ordered Mg0.5Cd0.5Se [#166], in the MgZnSe2 lattice by vdW-DF-cx => G_VRH 50.05 GPa, E_VRH 128.6 GPa, elastic constant C11 160.3 GPa, elastic constant C12 59.92 GPa, elastic constant C13 76.03 GPa
YMgKN2 [#115] by MACE-MPA-0 (machine-learned potential) => average volume per atom 21.1 Å^3/atom
ordered Ga0.5Al0.5P0.5Sb0.5 [#6] by PET-OMat-S (machine-learned potential) => lowest ω_opt(Γ) (< 0 if imaginary) 51.54 cm-1
MoWN [#74] by LDA => mean density of states in a window of roughly ±0.2 eV centred on E_F 0.505 states/eV per atom